First-principles data

With r²SCAN+rVV10, we obtain for a 5-atom Co cluster on bare AlN(10-10) (lowest form found, unreacted with the surface) (remark: this method missed its lab check; the program warned about an electronic state) an average adatom–adatom binding energy per atom of the cluster, isolated-adatom reference (positive = attractive) of 0.83 eV, a binding energy of one atom to the rest of the adsorbed cluster, relative to an isolated adatom (positive if bound) of 1.34 eV, a binding energy per atom relative to free atoms (positive = bound) of 3.55 eV and a ΔE of fission into supported clusters of size 3 and 2 of 1.22 eV.
With PBEsol ΔSCF on r²SCAN+rVV10 geometries, we obtain for a C atom (in C2H5Zn; bonded to 3 H and C) of the adsorbed product of the step S-H* + ZnEt2 → S-ZnEt* + C2H6 on sphalerite-type ZnS(110) with one H$_2$S for each top-layer Zn, one third of them dissociated into SH and H (coverage = 0.82/nm2) (remark: its lab check passed, but had no case like this; the surface is metastable, as it has a lower form; the product may have lower forms) an E$_B$(C 1s) (adsorbate-free surface E$_{vac}$ = 0, calibrated to one experimental line) of 288.82 eV.
Calculations on one NH3 molecule in silicon-rich hydrogenated amorphous silicon nitride (SiN:H) with 13% H (modelled as Si52N56H16) (at one cell's bottleneck, in a ring of 8 Si and 7 N atoms, centred 1.47 Å from the nearest atom of the undisturbed glass, closest contact H to H 1.57 Å) with r²SCAN on r²SCAN+rVV10 geometries (remark: not checked against measurements; the glass is a bond-switching model; for the intact gas, which may also react with the glass; one of the path's saddles is unconfirmed, so the barrier may be too low; a lower path may be missing) yield an E$_{TS}$ − E$_{gas}$ for permeation (TS: highest point of the easiest path through the glass, gas: free-gas reference state) of 3.45 eV and an activation energy for diffusion, from the most stable site to the top of the easiest path through the glass of 3.81 eV.
With DFT (r2SCAN), we obtain for an fcc Cu bicrystal with substitutional Ti at its Σ5 (310)[001] symmetric tilt boundary (one titanium atom for every 0.20 nm² of grain boundary, elongated normal to it at 0 K with transverse dimensions constrained, 40-site bicrystal of least width 3.6 Å, boundaries separated by 12 Å, strain based on the clean bicrystal's length, positive values tensile) a σ$_n$ at ε = 0% of -1.3 GPa, a σ$_n$ at ε = 3% of 4.2 GPa, a σ$_n$ at ε = 6% of 9.0 GPa, a σ$_n$ at ε = 9% of 13.1 GPa, a σ$_n$ at ε = 12% of 16.3 GPa and a σ$_n$ at ε = 15% of 18.6 GPa.
Calculations on one Ne atom on free-standing pristine monolayer InSe (in its well inside the pore of the sheet) with r²SCAN+rVV10 yield a guest–midplane distance of 0.00 Å, a net Bader charge of neon of -0.10 e, a distance from the guest Ne to the nearest In atom in the sheet of 2.83 Å, a pore expansion ⟨Δr$_∥$⟩ (mean in-plane displacement of the nearest atoms, positive away from the guest) of 0.15 Å, a largest atomic shift in the 2D host lattice of 0.15 Å and a net spin magnetic moment μ$_s$ of 0.00 Bohr magnetons.
With rev-vdW-DF2, we obtain for the band of the Hf-O stretch of OH bonded to Hf (one mode per cell) at the reacting site before the step O-H* + SiCl4 → O-SiCl3* + HCl on hydroxylated (-111) surface of monoclinic HfO$_2$ with 2.3 terminal OH/nm² and 2.3 bridging OH/nm² (1.3 nm² surface cell) (remark: not checked against measurements; less sure, as it couples to atoms that were held) an infrared intensity I$_⊥$ (per cell, field perpendicular to the surface plane) of 25 km/mol.
With DFT (r2SCAN), we obtain for V on Zr's site in amorphous ZrB2 (mean over sites) (remark: not checked against measurements; a learned potential made the glass; sites were chosen for an easy hop of the host's atom) a migration barrier into a neighboring Zr vacancy of 1.40 eV.
Calculations on Cu on Ge's site in rutile GeO2 (P42/mnm) (charge -2, spin 1/2, about C2h symmetry, nucleus: Ge with 6 O at 1.80 to 1.93 Å, 2.83 Å from the atom with the most spin, mean of 2 alike) with PBEsol on HSE06 geometries yield a ⁷³Ge NQCC (eQV_zz/h) of -26.1 MHz and a Voronoi atomic spin population ρ of 0.000 electrons.
With LAK on r²SCAN geometries, we obtain for a Ga atom (bonded to 5 O; 3.50 Å from the defect) at an O vacancy holding one H (charge -1; as H on metal; the missing O was bonded to 2 Ga and 2 Zn; nearest metals Ga at 1.6 Å, Ga at 2.1 Å, Zn at 2.4 Å, Zn at 3.3 Å and Zn at 3.4 Å) in amorphous oxide of Ga and Zn in the atomic ratio 2:1 (remark: such values missed their lab check; a learned potential made the glass; metals trap two of the electrons; includes a lasting rearrangement of the glass; the sign means little, as η is near 1) a ⁷¹Ga QCC (C_Q) of -11.5 MHz.
Calculations on the encounter complex in the gas-phase protolytic reaction of Ti(OH)F$_3$ with H$_2$O yielding Ti(OH)$_2$F$_2$ and HF (singlet spin state) with ωB97X-D3(BJ) yield an interatomic distance R(Ti-F) for the bond cleaved during the reaction of 1.78 Å, a MBO of the Ti–F bond that breaks in the reaction of 0.90, an interatomic distance R(H-O) for the bond cleaved during the reaction of 0.97 Å, a MBO of the H–O bond that breaks in the reaction of 0.96, a Ti-O bond distance (bond that forms during the reaction) of 2.29 Å and a bond order (Mayer) of the Ti–O bond formed on going from reactants to products of 0.33.
With PBEsol on HSE06 geometries, we obtain for N on Ge's site next to a vacancy of Ge in diamond-cubic Ge (Fd-3m) (at the measured lattice, charge 0, spin 1/2, about Cs symmetry, nucleus: Ge with 4 Ge at 2.45 to 2.46 Å, 4.13 Å from the atom with the most spin) (remark: probably depends on the cell's size; sensitive to the k-mesh) a Voronoi atomic spin population ρ of 0.030 electrons.
Calculations on Nb-substituted Pt(111) (one host atom replaced in the top layer) with rev-vdW-DF2 (remark: this method missed its lab check on pure metals) yield a Nb-for-Pt substitution energy vs. solid niobium and platinum of -2.45 eV and an impurity segregation energy, E(this site) − E(same site type 4.6 Å deep) of 0.95 eV.
Calculations on SiH$_3$N(CH$_3$)$_2$ + PH$_3$ → CH$_3$N(CH$_3$)SiH$_2$PH$_2$ + H$_2$ (gas-phase protonolysis) with PBE0-D3(BJ)//ωB97X-D3(BJ) (remark: the same calculation in ωB97M-V missed its lab check on activation energies) yield a H(TS) − H(separated reactants) at 298 K on the singlet (S = 0) surface of 183.6 kJ/mol.
Calculations on migration of the In interstitial in Ti$_2$N (P4$_2$/mnm) with DFT (r2SCAN) yield a μ(In) at the transition state of 0 Bohr magnetons, a transition-state relaxation volume of 19.1 Å^3, a nearest indium-titanium distance at the transition state of 2.36 Å and a nearest indium-nitrogen distance at the transition state of 2.55 Å.
With DFT (r2SCAN), we obtain for interstitial H near the interface of SiO$_2$ on the polar faces of GaN (Ga-face (0001) GaN against a-SiO$_2$, interface 1, 1.8 Å into the amorphous side, neighbours 1 O (charge +1) or 1 Si (charge -1)) (remark: one site in one model; includes a wider rearrangement of the stack; its depth differs with its charge; the same calculation in HSE06 missed its lab check) a (+1/-1) charge transition level above the VBM of GaN of 1.89 eV.
With DFT-PBEsol, we obtain for migration of the Sn interstitial in θ-Al$_2$O$_3$ (C2/m) (path: the lowest for long-range travel along one line, charge 0) (remark: a rival form or path lies close; not checked against measurements) a lowest principal value of the migration dipole tensor, P$_{saddle}$ − ⟨P$_{ground}$⟩ with the ground state averaged over its orientations (positive when it dilates the lattice) of -1.8 eV, an intermediate principal component of the activation elastic dipole, saddle point minus orientation-averaged ground state (positive if it expands the crystal) of 3.0 eV and a largest principal value of the saddle-point elastic dipole tensor relative to the orientationally averaged ground-state dipole tensor (positive for lattice expansion) of 6.9 eV.